Computed values

With r2SCAN+rVV10, we obtain for the (101̄0) HfSb surface [P6₃/mmc] a work function of 4.51 eV.
With r2SCAN, we obtain for the (1 1 2) Ga₂Sc surface [Imma] a work function of 4.07 eV.